Simulation summary

Crystal	Symmetry	Case	Theory	Work function [eV]	experimental value
WC-type niobium mononitride	P6̄m2, No. 187	(112̄0)-oriented surface, film thickness 5.9 Å	PBEsol	4.08	NbN (phase not stated): work function 3.92 eV
Au-Ag-Pd compound Au₂AgPd	P6̄m2, No. 187	(112̄0)-oriented surface, film thickness 7.2 Å	r2SCAN	4.74	-
strontium palladium phosphide SrPd₂P₂	I4/mmm, No. 139	(100)-oriented surface, film thickness 8.4 Å	LDA	4.01	-
L11 NiCu	-	(101̄0)-oriented surface, film thickness 5.1 Å	PBE	4.70	-
Nb-W-Mo compound NbWMo₂	Cmm2, No. 35	(010)-oriented surface, film thickness 9.1 Å	PBE	4.55	-
titanium vanadium carbide TiVC₂	R3̄m, No. 166	(101̄0)-oriented surface, film thickness 4.3 Å	PBE	4.26	-
tungsten phosphide	P6₃mc, No. 186	(101̄0)-oriented surface, film thickness 5.2 Å	PBEsol	4.87	-
hcp Pt	P63/mmc	(11-20) surface, 6.9 Å film	PBE	4.99	Pt (Fm-3m): work function 5.65 eV (thermionic)